Computed values

r²SCAN gives Pd6Ag2B in #225 (remark: doubtful) a density of states within about 0.4 eV of the Fermi level of 0.439 states/eV per atom.
r²SCAN predicts that neutral N in an interstitial position (N_i) in CaAu10Cu2 in #2 (simulation box of 26 atoms) has a density of states within about 0.4 eV of the Fermi level of 0.291 states/eV per atom.
LDA predicts that Rh3In3Ga in #166 has a density of states within about 0.4 eV of the Fermi level of 0.516 states/eV per atom.
PBEsol predicts that Te-site Cl (ClTe) in Zr7Te in #225 (on 1 of 4 sublattice sites) has a density of states within about 0.4 eV of the Fermi level of 1.206 states/eV per atom.
HSE06 gives Sc2ZrNi4Si4 in #71 a density of states within about 0.4 eV of the Fermi level of 0.346 states/eV per atom.
r²SCAN+D3(BJ) predicts that PuBr3 in Cmcm (remark: doubtful) has a density of states within about 0.4 eV of the Fermi level of 0.579 states/eV per atom and a spin polarisation near the Fermi level of 100 %.
r²SCAN predicts that Ge-site Pb (PbGe) in Pd6Ge2As in #157 (on 1 of 12 sublattice sites) has a density of states within about 0.4 eV of the Fermi level of 0.257 states/eV per atom.
mBEEF gives neutral B in an interstitial position (B_i) in Mg5Pd4In4 in #2 (simulation box of 26 atoms) a density of states within about 0.4 eV of the Fermi level of 0.308 states/eV per atom.